DFT results

We ran PET-OMat-S (machine-learned potential) on BiPd₄InSb₂ [P1] and found that its Voigt–Reuss–Hill shear modulus is 23.06 GPa, its Young's modulus (Voigt–Reuss–Hill average) is 63.83 GPa, its Γ-point frequency of the computational cell's topmost phonon branch is 191.9 1/cm, its relative energy vs. Imm2 ordering is -8.483 meV/atom, its Voigt-Reuss-Hill Poisson ratio ν_VRH is 0.384 and its polycrystalline P-wave velocity is 3.575 km s⁻¹.
When NiAgPt₂Si₄ [Pm] ((001) in-plane biaxial strain of +1.5%) is calculated with SCAN, the mean density of states in a window of roughly ±0.2 eV centred on EF is 0.319 states/eV per atom.
When AlSc₂ [P6₃/mmc] ((10-10) in-plane biaxial strain of +0.5%) is calculated with r²SCAN, the mean density of states in a window of roughly ±0.2 eV centred on EF is 1.198 states/eV per atom, the E_strain is 0.422 meV/atom and the mean in-plane stress σ∥ (positive = tensile) is 0.708 GPa.
We ran LDA (VWN) on FeMgSe [P-3m1] and found that its calculated Eg is 0.00 eV.
When Lu₆TeSSe [Cm] is calculated with mBEEF, the mean density of states in a window of roughly ±0.2 eV centred on EF is 0.622 states/eV per atom.
We ran rSCAN on LaTaO4 [I41/amd] (remark: doubtful) and found that its harmonic average of the effective mass of holes over crystal directions is 1.651 m₀.
When C₈H₆Te₂ [P2₁/c] is calculated with HSE06+D3(BJ) (remark: doubtful), the conduction-band effective mass is 1.74 m₀.
We ran r²SCAN+rVV10 on CBrAs [R3m] (remark: doubtful) and found that its conduction-band effective mass is 1.05 m₀.
We ran PBEsol+DMFT on Al₂Ru₃B₂ [Cmmm] and found that its calculated Eg is 0.00 eV.
We ran HSE06 on GaSnBi [I4mm] (+0.5% biaxial strain in the (100) plane) and found that its calculated Eg is 0.00 eV.
We ran HSE06 on Ni₄EuSb₂ [I4/mcm] and found that its total magnetic moment per atom is 1.01 μB/atom.
When Ru₅Co₄ [I4/mmm] is calculated with SevenNet-0 (machine-learned potential), the Voigt–Reuss–Hill shear modulus is 20.89 GPa, the Young's modulus (Voigt–Reuss–Hill average) is 60.79 GPa, the c11 is 267.3 GPa, the c12 is 198.3 GPa, the c13 is 218.8 GPa and the c33 is 228.6 GPa.
We ran BEEF-vdW on NiHfSi₂ [Pmn2₁] and found that its E_form is -0.54 eV/atom.
We ran PET-OMat-S (machine-learned potential) on Ge6SSe4Te [P3m1] and found that its bulk modulus B0 is 34 GPa.
When Tl2PdS2 [Cmc21] is calculated with r²SCAN, the E_form is -0.43 eV/atom.
When Al₃PtFe₂ [P4/mmm] is calculated with LAK, the mean density of states in a window of roughly ±0.2 eV centred on EF is 0.653 states/eV per atom, the spin polarization near the Fermi level is -46.08 % and the largest local spin magnetic moment μ_spin is 2.124 Bohr magnetons.
We ran r²SCAN on Nb₂V₂TaSi₁₀ [I4/mmm] (at p = 5 GPa) and found that its mean density of states in a window of roughly ±0.4 eV centred on EF is 0.335 states/eV per atom.
When NiCoCaGe₂ [I-4m2] ((001) in-plane biaxial strain of -3%) is calculated with r²SCAN (remark: doubtful), the V/N is 15.8 Å^3/atom.
We ran PBEsol+D3 on SO2 [Aea2] (at 2 GPa) and found that its conduction-band effective mass is 1.48 m₀.
We ran PET-OMAD-S (machine-learned potential) on Pb2SeTe [P-3m1] and found that its V/N is 38.2 Å^3/atom.
When HgCd₂Mg₃Te₆ [Cm] (+3% strain along [100], no Poisson relaxation) is calculated with vdW-DF2, the conduction-band effective mass is 0.09 m₀.
We ran MACE-MPA-0 (machine-learned potential) on ErPS₄ [I4₁/amd] and found that its frequency of the lowest Γ-point optical mode (negative values denote imaginary frequencies) is -33.65 1/cm.
We ran SevenNet-0 (machine-learned potential) on Cd₄BaGeSi₂ [P4/mmm] and found that its frequency of the lowest Γ-point optical mode (negative values denote imaginary frequencies) is 43.37 1/cm.
We ran r²SCAN on Fe₂WMoAs₄ [Pm] and found that its total magnetic moment per atom is 0.59 μB/atom.
When Na₂BaGeSSe₃ [Cm] (+2% biaxial (001) strain at constant perpendicular cell length) is calculated with PBEsol, the harmonic average of the effective mass of holes over crystal directions is 1.007 m₀, the E_strain is 3.040 meV/atom and the mean in-plane stress σ∥ (positive = tensile) is 1.098 GPa.
When C4H8N2S2 [C2/c] is calculated with r²SCAN+rVV10, the E_form is -0.01 eV/atom.
We ran r²SCAN on Rh₃Li₂NaS₆ [R-3] (+1.6% strain along [0001], no Poisson relaxation) (remark: doubtful) and found that its conduction-band effective mass is 0.43 m₀.
We ran PBEsol on V₃AlC₂N₂ [P-6m2] (remark: doubtful) and found that its E_form is -0.56 eV/atom.
When BiLiCa [P6₃/mmc] is calculated with r²SCAN, the harmonic average of the effective mass of holes over crystal directions is 0.140 m₀.
When V₂LaRbO₆ [Fm-3m] is calculated with r²SCAN, the mass density is 6.109 g/cc, the average distance from each atom to its closest neighbor is 2.088 Å, the unit cell dimension a is 7.714 Å and the mean bond length between the La site and its 12 nearest neighbours is 2.727 Å.
When Ta₃Al [Immm] is calculated with MACE-MPA-0 (machine-learned potential), the E_form is -0.10 eV/atom. Experiment gives Ta3Al (phase not stated) a formation enthalpy of -37.2 kJ/mol, or -0.0964 eV/atom (298 K, Knudsen effusion mass spectrometry).
We ran PBEsol+DMFT on CoFeNb₁₀ [I4/mmm] and found that its largest screened d-shell local moment in the paramagnetic phase is 0.583 Bohr magnetons, its largest instantaneous d-shell magnetic moment is 1.932 Bohr magnetons and its mass enhancement m*/m is 1.258.